Calculated properties

- Mn2Rh2Co2AlGa in P-4m2, 1 + 1 superlattice: r2SCAN meta-GGA volume 12.7 Å³/atom
- orthorhombic LiMgYAg in #25, 2/2 superlattice: DFT (PBEsol) volume 21.0 Å³/atom